formula; symmetry; case; method; remark; result
PtAgCuZn; Pmm2; (110) surface, 8.9 Å film; r2SCAN+D3(BJ)-ATM+SOC; doubtful: the k-mesh, or the interpolation on it, may be too coarse; work function 4.8 eV
SbI4; #74; Pb_Sb, 1 in every 6 substituted; PET-MAD-S 1.6 (machine-learned potential); doubtful: it includes the strain energy of another functional's geometry; substitution energy -0.7 eV